{"compound": "rhombohedral CdScSbTe", "space_group": "R3m, rhombohedral", "method": "MN15-L", "remark": "doubtful", "hole mass (harmonic mean over directions) [m_e]": 1.336}
{"compound": "orthorhombic bismuth sodium titanate", "space_group": "Pmm2, orthorhombic", "method": "r2SCAN", "hole mass (harmonic mean over directions) [m_e]": 1.563}
{"compound": "Cs3La3TeS5", "space_group": "Cm", "method": "vdW-DF", "remark": "doubtful", "hole mass (harmonic mean over directions) [m_e]": 1.473}
{"compound": "LaPbO2Cl", "space_group": "P21/m", "method": "PBEsol", "hole mass (harmonic mean over directions) [m_e]": 1.555}
{"compound": "monoclinic Ga₂AlB₂N₅", "space_group": "Cm, monoclinic", "method": "r2SCAN+D3(BJ)", "remark": "doubtful", "hole mass (harmonic mean over directions) [m_e]": 0.811}
{"compound": "InAsS4", "space_group": "I-4", "method": "PBEsol", "hole mass (harmonic mean over directions) [m_e]": 0.894, "shear modulus (Hill average) [GPa]": 10.27, "Young's modulus (Hill average) [GPa]": 25.77, "elastic constant C11 [GPa]": 29.27, "elastic constant C12 [GPa]": 4.21}
{"compound": "CsRbLi2Se2", "space_group": "P4mm", "method": "mBEEF", "hole mass (harmonic mean over directions) [m_e]": 1.085}
{"compound": "orthorhombic NaKAuP", "space_group": "Ama2, orthorhombic", "method": "LDA", "hole mass (harmonic mean over directions) [m_e]": 0.662}
{"compound": "trigonal InGaAl₄As₆", "space_group": "P3m1, trigonal", "method": "PBEsol", "hole mass (harmonic mean over directions) [m_e]": 0.226, "shear modulus (Hill average) [GPa]": 35.99, "Young's modulus (Hill average) [GPa]": 91.85, "elastic constant C11 [GPa]": 120.7, "elastic constant C12 [GPa]": 47.22}
{"compound": "trigonal InAl₂SbAs₂", "space_group": "P3m1, trigonal", "method": "SCAN", "hole mass (harmonic mean over directions) [m_e]": 0.159}
{"compound": "tetragonal Zn₄Se₂STe", "space_group": "I4̄2m, tetragonal", "method": "WC+SOC", "hole mass (harmonic mean over directions) [m_e]": 0.213}
{"compound": "monoclinic MgSbSeSI", "space_group": "C2/m, monoclinic", "method": "PBEsol", "remark": "doubtful", "hole mass (harmonic mean over directions) [m_e]": 0.761}
{"compound": "Li2TlSbBr6", "space_group": "R-3", "method": "LDA", "hole mass (harmonic mean over directions) [m_e]": 0.466}
{"compound": "Cu2ZnZrSe4", "space_group": "I-4", "method": "PBEsol", "hole mass (harmonic mean over directions) [m_e]": 0.616, "shear modulus (Hill average) [GPa]": 13.17, "Young's modulus (Hill average) [GPa]": 37.17, "elastic constant C11 [GPa]": 81.70, "elastic constant C12 [GPa]": 62.90}
{"compound": "trigonal Cs₂Mg₂Si₂O₇", "space_group": "P3̄1m, trigonal", "method": "TASK", "remark": "doubtful", "hole mass (harmonic mean over directions) [m_e]": 1.144}
{"compound": "triclinic Zn₃CdIn₂P₂N₈", "space_group": "P1, triclinic", "method": "r2SCAN+D4", "hole mass (harmonic mean over directions) [m_e]": 1.019}
{"compound": "tetragonal BeGaAlSe₄", "space_group": "I4̄, tetragonal", "method": "LDA", "hole mass (harmonic mean over directions) [m_e]": 0.376}
{"compound": "tetragonal BaSrMoWO₈", "space_group": "I4̄m2, tetragonal", "method": "PBEsol", "remark": "doubtful", "hole mass (harmonic mean over directions) [m_e]": 2.431}
{"compound": "monoclinic Ag₂SCl₆", "space_group": "C2/m, monoclinic", "method": "r2SCAN", "remark": "doubtful", "hole mass (harmonic mean over directions) [m_e]": 2.163}
{"compound": "Ba2Sr2SbBr5", "space_group": "Immm", "method": "vdW-DF-cx", "hole mass (harmonic mean over directions) [m_e]": 0.559}
{"compound": "monoclinic Cs₂ThIBr₅", "space_group": "Cm, monoclinic", "method": "PBEsol", "remark": "doubtful", "hole mass (harmonic mean over directions) [m_e]": 2.994}
{"compound": "orthorhombic Au₃PSe₄", "space_group": "Pmn2₁, orthorhombic", "method": "vdW-DF3-opt1", "remark": "doubtful: the gap is so narrow that the bands may be inverted", "hole mass (harmonic mean over directions) [m_e]": 0.598}
{"compound": "orthorhombic BaAl₂Te₄", "space_group": "Cccm, orthorhombic", "method": "r2SCAN+SOC", "hole mass (harmonic mean over directions) [m_e]": 0.456}
{"compound": "monoclinic Mg₃Zn₂Se₅", "space_group": "C2/m, monoclinic", "method": "r2SCAN+D4", "hole mass (harmonic mean over directions) [m_e]": 0.439}
{"compound": "orthorhombic CsTlCu₂Cl₄", "space_group": "I222, orthorhombic", "method": "PBEsol", "hole mass (harmonic mean over directions) [m_e]": 2.077, "shear modulus (Hill average) [GPa]": 2.85, "Young's modulus (Hill average) [GPa]": 7.81, "Poisson's ratio (Hill average)": 0.369, "longitudinal speed of sound in a polycrystal [km/s]": 1.798, "transverse speed of sound in a polycrystal [km/s]": 0.819}
{"compound": "monoclinic CaPb₃Te₂Br₄", "space_group": "Pm, monoclinic", "method": "LDA", "hole mass (harmonic mean over directions) [m_e]": 2.862}
{"compound": "tetragonal Al₅PSb₄", "space_group": "I4̄, tetragonal", "method": "EV93", "hole mass (harmonic mean over directions) [m_e]": 0.247}
{"compound": "cubic Cs₂RbRhCl₆", "space_group": "Fm3̄m, cubic", "method": "TASK", "hole mass (harmonic mean over directions) [m_e]": 5.664}
{"compound": "orthorhombic Sr₄SeS₃", "space_group": "Cmmm, orthorhombic", "method": "PBEsol", "hole mass (harmonic mean over directions) [m_e]": 0.468, "shear modulus (Hill average) [GPa]": 33.08, "Young's modulus (Hill average) [GPa]": 81.62, "highest zone-centre vibration of the computed cell [cm⁻¹]": 232.9, "Poisson's ratio (Hill average)": 0.234, "longitudinal speed of sound in a polycrystal [km/s]": 4.894}
{"compound": "tetragonal K₂H₂S", "space_group": "I4/mmm, tetragonal", "method": "r2SCAN", "hole mass (harmonic mean over directions) [m_e]": 2.508}
{"compound": "HfThI8", "space_group": "I-4m2", "method": "r2SCAN", "hole mass (harmonic mean over directions) [m_e]": 0.632}
{"compound": "rhombohedral Cs₂SnS₂O₈", "space_group": "R3̄m, rhombohedral", "method": "PBEsol", "hole mass (harmonic mean over directions) [m_e]": 2.022, "shear modulus (Hill average) [GPa]": 11.96, "Young's modulus (Hill average) [GPa]": 31.57, "elastic constant C11 [GPa]": 56.87, "elastic constant C12 [GPa]": 36.63}